Simulation summary

At the DFT (r2SCAN) level, an extra Ir atom in phosphosilicate glass with one P to eight Si (charge +3, mean over cells' lowest sites) (remark: this method missed its lab check; the glass is a bond-switching model) shows a shortest Ir–X distance (X = any atom) of 1.82 Å.
According to DFT (r2SCAN), an extra Ir atom in amorphous MgAl2O4 (charge -1, mean over cells' lowest sites) (remark: this method missed its lab check; a learned potential made the glass) has a shortest Ir–X distance (X = any atom) of 2.08 Å.